DFT results

Task: estimate the r²SCAN+rVV10 result for Pnnm InS(010) on P-4m2 AlInP2(100) [zincblende (110)].
Answer: ideal work of separation 1.40 J/m^2, shortest interatomic distance across the interface 2.23 angstrom and dipole potential step across the interface 1.02 eV

Task: estimate the r²SCAN+rVV10 with HSE06 band edges result for the Nd2O2Se(01-11) [P-3m1]/Ca2Sn(001) [Pnma] heterojunction (remark: 4f levels left out).
Answer: hole barrier from Nd2O2Se into Ca2Sn -2.22 eV and electron barrier from Ca2Sn into Nd2O2Se 0.383 eV

Q: What does an optimally tuned hybrid (PBE-based, with a spin-orbit correction) give for 2H-cuprous aluminate?
A: The computed Eg,dir − Eg,fund (OT hybrid functional) is 0.41 eV.

Task: estimate the r²SCAN result for the (001) surface of Mo4FeB3 (I4/mcm).
Answer: surface energy per unit area 3.20 J/m^2

Q: What does r²SCAN+rVV10 give for Fm-3m Al(111) on P6/mmm YCu5(0001), fit 2?
A: The ideal work of separation is 2.87 J/m^2, the shortest interatomic distance across the interface is 2.38 angstrom and the Φ(Al) − Φ(YCu5) is -0.574 eV.

Q: What does r²SCAN+rVV10 give for MoP(0001) [P-6m2] grown on SnF3(111) [Fm-3m], lattice match 3?
A: The shortest interatomic distance across the interface is 2.04 angstrom and the dipole potential step across the interface is -0.639 eV.

Task: estimate the r²SCAN+rVV10 with HSE06 band edges result for the Ba3P4(010) [Fdd2]/ZnO(11-20) [P63mc] heterojunction.
Answer: hole barrier from Ba3P4 into ZnO 2.44 eV and electron barrier from ZnO into Ba3P4 0.990 eV

Task: estimate the r²SCAN+rVV10 with HSE06 band edges result for the Rh(111)/KCl(110) (rock salt structure) interface.
Answer: electron injection barrier 2.78 eV

Q: What does r²SCAN+rVV10 give for FeAs2(010) [Pnnm] grown on ScVO4(101) [I41/amd]?
A: The ideal work of separation is 0.344 J/m^2, the shortest interatomic distance across the interface is 1.99 angstrom and the dipole potential step across the interface is 1.51 eV.

Q: What does HSE06 + SOC give for In0.9375Ga0.0625As0.6875Sb0.3125/AlSb on a (001) GaSb substrate (remark: a layer has next to no gap)?
A: The electron barrier from In0.9375Ga0.0625As0.6875Sb0.3125 into AlSb is 1.30 eV, the hole barrier from In0.9375Ga0.0625As0.6875Sb0.3125 into AlSb is 0.135 eV, the computed energy gap of In0.9375Ga0.0625As0.6875Sb0.3125 is 0.0250 eV and the computed energy gap of AlSb is 1.46 eV.

Q: What does r²SCAN+rVV10 give for NiAs(10-11) [P63/mmc] grown on ZnAl2S4(111) [Fd-3m], lattice match 2?
A: The shortest interatomic distance across the interface is 2.24 angstrom and the dipole potential step across the interface is 0.767 eV.

Q: What does r²SCAN+rVV10 with HSE06 band edges give for NiSi(011) [Pnma]/Ba3P14(010) [P21/c] (remark: this method failed a lab check: a barrier's change between two metals on one substrate)?
A: The electron injection barrier is 0.510 eV and the hole injection barrier is 1.92 eV.

Q: What does r²SCAN+rVV10 with HSE06 band edges give for PtSe2(0001) [P-3m1]/AgCoO2(0001) [P63/mmc] (remark: this method failed a lab check: a barrier's change between two metals on one substrate)?
A: The electron injection barrier is 1.50 eV and the hole injection barrier is 1.29 eV.

Q: What does r²SCAN+rVV10 with HSE06 band edges give for ZrGe2(001) [Cmcm]/AgAlTe2(101) [I-42d] (remark: this method failed a lab check: a barrier's change between two metals on one substrate)?
A: The electron injection barrier is 0.831 eV and the hole injection barrier is 1.13 eV.

Task: estimate the r²SCAN+rVV10 result for Pm-3m TaIr3(100) on Cmcm Gd3NbO7(010).
Answer: shortest interatomic distance across the interface 1.81 angstrom and dipole potential step across the interface 0.385 eV

Q: What does HSE06 + SOC give for Al0.1875Ga0.8125N/Al0.8125Ga0.1875N on a (10−10) Al0.1875Ga0.8125N substrate?
A: The electron barrier from Al0.1875Ga0.8125N into Al0.8125Ga0.1875N is 0.667 eV, the computed energy gap of Al0.1875Ga0.8125N is 3.62 eV and the computed energy gap of Al0.8125Ga0.1875N is 4.70 eV.

Q: What does r²SCAN+rVV10 with HSE06 band edges give for the Lu2Ti2O7(100) [Fd-3m]/SrPo(100) [Fm-3m] heterojunction?
A: The hole barrier from Lu2Ti2O7 into SrPo is -3.15 eV and the electron barrier from SrPo into Lu2Ti2O7 is -0.370 eV.

Q: What does r²SCAN+rVV10 give for ZnS(110) [F-43m] grown on Ag2ZnSnS4(001) [I-42m], lattice match 2?
A: The ideal work of separation is 0.367 J/m^2, the shortest interatomic distance across the interface is 2.50 angstrom and the dipole potential step across the interface is -0.0471 eV.

Q: What does r²SCAN give for monoclinic indium disilicate (In2Si2O7) (P21/c)?
A: The W_adh with Ag(001) (DFT, r²SCAN) is 0.66 J/m^2, the r²SCAN-calculated excess energy per unit area of the interface with Ag(001) is 1.42 J/m^2 and the adhesion-to-cohesion ratio for contact with silver (001) at the r²SCAN level is 0.33.

Q: What does r²SCAN give for amorphous SiO2/HfO2 with an oxide layer of 75% V and 25% Dy (remark: a learned potential made the glass)?
A: The change in threshold voltage is -0.246 V, the thickness gain is 3.38 angstrom and the per-cation energy referenced to the corresponding crystalline oxide is -0.294 eV.

Q: What does r²SCAN+rVV10 give for a Mo0.75W0.25Se2/SnSe2 heterobilayer?
A: The interface binding energy is 15.1 meV Å⁻², the interlayer separation is 3.49 angstrom and the interlayer dipole step is -0.00243 eV.

Task: estimate the HSE06 with r²SCAN's spin-orbit shift result for a MgCl2/PtSe2 heterobilayer.
Answer: computed energy gap of PtSe2 1.74 eV and computed energy gap of MgCl2 7.44 eV

Task: estimate the r²SCAN+rVV10 with HSE06 band edges result for C(0001) [P63/mmc]/Ge2Sb2Te5(0001) [P-3m1] (remark: this method failed a lab check: a barrier's change between two metals on one substrate).
Answer: electron injection barrier 0.255 eV and hole injection barrier 0.0783 eV

Task: estimate the r²SCAN+rVV10 result for CuAlO2(01-12) [R-3m] grown on NiO(100) [Fm-3m].
Answer: ideal work of separation 2.06 J/m^2, shortest interatomic distance across the interface 1.95 angstrom and dipole potential step across the interface 0.973 eV